MnRu2V (P4/mmm)
functional: r2SCAN + spin-orbit coupling
manganese orbital moment m_orb for S ∥ c: 0.025 μB
orbital magnetic moment of manganese with spins along the a axis: 0.028 μB

InGaAs2(001)/PdTe interface
functional: r2SCAN with HSE06 band edges
remark: this method failed its lab check
φBn: 0.04 eV
φBp: 0.48 eV

Be2O10P3Rb (C2/c), Ba_{Rb}
functional: r2SCAN with HSE06 band edges
(+/-) level relative to the valence band maximum: 5.52 eV
(+/-) level's depth below the conduction band minimum: 2.08 eV

Rb2K2HgAs2 (R-3m)
functional: r2SCAN+rVV10
principal EFG component Vzz at the Hg site: -71.0 ×10²¹ V/m²
asymmetry parameter of the electric field gradient at Hg: 0.00
absolute value of eQV_zz/h at the mercury nucleus: 665 MHz
highest NQR transition frequency for Hg: 332 MHz

Al2MnZn (I-4m2)
functional: r2SCAN + spin-orbit coupling
manganese orbital moment m_orb for S ∥ c: 0.017 μB
orbital magnetic moment of manganese with spins along the a axis: 0.018 μB

Ga2Hf (I41/amd), free holes
functional: r2SCAN + spin-orbit coupling
remark: The undoped crystal's own electrons and holes change the coefficient by 10 μV/K or more up to 10²¹ per cm³ at 300 K, up to 10²¹ at 600 K and up to 10²¹ at 900 K, and the second set's often at heavier doping and lower temperature too. Those values hang on the overlap, and on giving electrons and holes the same relaxation time. HSE06 gives these bands no gap
Seebeck coefficient at room temperature and a carrier concentration of 1e+18 cm⁻³: 4 μV/K
Seebeck coefficient at room temperature and a carrier concentration of 1e+19 cm⁻³: 4 μV/K
Seebeck coefficient at room temperature and a carrier concentration of 1e+20 cm⁻³: 4 μV/K
Seebeck coefficient at room temperature and a carrier concentration of 1e+21 cm⁻³: 6 μV/K

Au(001) on B-ended NbB2(0001) (aluminium diboride structure)
functional: r2SCAN+rVV10
contact angle: 45 deg

Ca3IrZn (P21/c)
functional: DFT (r2SCAN)
principal EFG component Vzz at the Ir site: -15.6 ×10²¹ V/m²
asymmetry parameter of the electric field gradient at Ir: 0.57
absolute value of eQV_zz/h at the iridium nucleus: 309 MHz
highest NQR transition frequency for Ir: 162 MHz

Co2Nb2Zn (P4/mbm)
functional: r2SCAN + spin-orbit coupling
cobalt orbital moment m_orb for S ∥ c: 0.039 μB

Ruddlesden–Popper Ba3O7Sn2, La_{Ba}, site 4e at 0 0 0.19, in the growth that favours it most
functional: r2SCAN with HSE06 band edges
remark: further charges may be stable
E_form at the VBM (q = +1): -2.59 eV
E_form at the VBM (q = 0): 0.93 eV

Bi2S8Sn5 (P-3m1), free holes
functional: HSE06 + spin-orbit coupling
largest ratio of power factor to scattering time at 600 K with a thermopower of at least 100 μV/K in magnitude: 11 ×10¹⁰ W/(m K² s)
largest ratio of power factor to scattering time at 900 K with a thermopower of at least 100 μV/K in magnitude: 19 ×10¹⁰ W/(m K² s)

PdSn4 on ZnO(000-1)
functional: DFT (r2SCAN)
energy per unit interface area: 0.84 J m⁻²

O4SbSn (Cmmm), at 300 K
functional: DFT (r2SCAN)
grain-interior phonon thermal conductivity parallel to a at 100 nm grain size: 4.5 W/mK
lattice thermal conductivity along the b axis within a single 100 nm grain: 5.0 W/mK
lattice thermal conductivity along the c axis within a single 100 nm grain: 6.7 W/mK

BaGaNdO4 (P212121), Ga_{Nd}
functional: r2SCAN with HSE06 band edges
ZPL (h⁺ capture at q = -1): 3.66 eV
relaxation energy for hole capture in charge state -1: 1.45 eV
avg. phonon energy (h⁺ capture at q = -1): 43 meV
classical barrier ΔEb for non-radiative hole capture in the -1 charge state: 0.84 eV
vertical emission energy for radiative hole capture by the -1 state: 2.21 eV
emission FWHM at room temperature for hole capture in charge state -1: 0.71 eV

CaGe2Ir3 (P6/mmm)
functional: DFT (r2SCAN)
absolute value of eQV_zz/h at the iridium nucleus: 234 MHz
highest NQR transition frequency for Ir: 117 MHz

IrZnZr (Cmcm)
functional: DFT (r2SCAN)
absolute value of eQV_zz/h at the iridium nucleus: 46.1 MHz
highest NQR transition frequency for Ir: 23.1 MHz

B4CrLu (Pbam)
functional: r2SCAN + spin-orbit coupling
MCA constant: 0.049 MJ/m³
magnetic anisotropy ΔE: 0.017 meV per magnetic atom

Ag5Au2Zn (Pbam), Au-197 Mossbauer data
functional: DFT (r2SCAN)
quadrupole splitting ΔEQ of Au: -0.46 mm/s
principal EFG component Vzz at the Au site: -4.31 ×10²¹ V/m²
asymmetry parameter of the electric field gradient at Au: 0.02

Fe2PtZr5 (I4/mcm)
functional: DFT (r2SCAN)
principal EFG component Vzz at the Pt site: 3.82 ×10²¹ V/m²
asymmetry parameter of the electric field gradient at Pt: 0.00

Al4IrRh (C2/m), Ir-193 Mossbauer data
functional: DFT (r2SCAN)
quadrupole splitting ΔEQ of Ir: -2.92 mm/s
principal EFG component Vzz at the Ir site: -18.6 ×10²¹ V/m²
asymmetry parameter of the electric field gradient at Ir: 0.32

Mn3Cr4CmO12 (Im-3), at 300 K
functional: r2SCAN+U
lattice thermal conductivity at a grain size of 100 nm: 3.4 W/mK
isochoric volumetric heat capacity: 3.03 MJ/(m³ K)
anharmonic linewidth/frequency (heat-capacity-weighted, %): 2.0
cubic anharmonicity of the forces at classical thermal amplitudes as a percentage of the harmonic term: 14

O6WY2 (P212121), negative charge carriers (e⁻)
functional: hybrid DFT (HSE06)
Seebeck coefficient at room temperature and a carrier concentration of 1e+18 cm⁻³: -635 μV/K
Seebeck coefficient at room temperature and a carrier concentration of 1e+19 cm⁻³: -437 μV/K
Seebeck coefficient at room temperature and a carrier concentration of 1e+20 cm⁻³: -238 μV/K
Seebeck coefficient at room temperature and a carrier concentration of 1e+21 cm⁻³: -52 μV/K

Ba2BiLaO6 (C2/m), W_{Bi}, in the growth that favours it most
functional: r2SCAN with HSE06 band edges
ΔHf (EF = E_VBM + Eg/2): -0.37 eV

Na2O5Te2 (C2/c), Nb_{Te}, site 8f at 0.06 0.5 0.18
functional: r2SCAN with HSE06 band edges
(+/0) level relative to the valence band maximum: 2.04 eV
(+/0) level's depth below the conduction band minimum: 2.05 eV

Hf2Mn2Si2C (C2/m)
functional: r2SCAN + spin-orbit coupling
local orbital moment on Hf with [1 0 0.28] as the spin quantisation axis: -0.007 μB
local orbital moment on Mn with [1 0 0.28] as the spin quantisation axis: 0.042 μB
local orbital moment on Hf with [0.28 0 1] as the spin quantisation axis: 0.000 μB
local orbital moment on Mn with [0.28 0 1] as the spin quantisation axis: 0.024 μB

AuTe3Y4 (Cmmm), Au-197 Mossbauer data
functional: r2SCAN+rVV10
quadrupole splitting ΔEQ of Au: 2.92 mm/s
principal EFG component Vzz at the Au site: 27.0 ×10²¹ V/m²
asymmetry parameter of the electric field gradient at Au: 0.34

Ba3Nb2O9Ti (P-3m1)
functional: r2SCAN+U
Ba root mean square displacement (1D RMSD) at 298 K: 0.073 Å
Ti root mean square displacement (1D RMSD) at 298 K: 0.059 Å
Nb root mean square displacement (1D RMSD) at 298 K: 0.052 Å
O root mean square displacement (1D RMSD) at 298 K: 0.075 Å

rock-salt HfN (Fm-3m), dilute F solute on N's site
functional: DFT (r2SCAN)
maximum binding energy between the solute and a neighbouring vacancy: 0.92 eV

Au4Ba8Mg (C2/m)
functional: DFT (r2SCAN)
total magnetic moment per atom: 0.03 μ_B/atom

CsCl-type YAg(110)/cubic Bi2Sn2O7(110)
functional: r2SCAN+rVV10 with HSE06 band edges
remark: this method failed a lab check: a barrier's change between two metals on one substrate
φBn: 0.55 eV

AuGa4La2Rh3 (P-4m2)
functional: DFT (r2SCAN)
absolute value of eQV_zz/h at the gold nucleus: 165 MHz
highest NQR transition frequency for Au: 82.5 MHz

Ca2HgSb (Amm2)
functional: r2SCAN+rVV10
principal EFG component Vzz at the Hg site: 12.7 ×10²¹ V/m²
asymmetry parameter of the electric field gradient at Hg: 0.88
absolute value of eQV_zz/h at the mercury nucleus: 119 MHz
highest NQR transition frequency for Hg: 66.7 MHz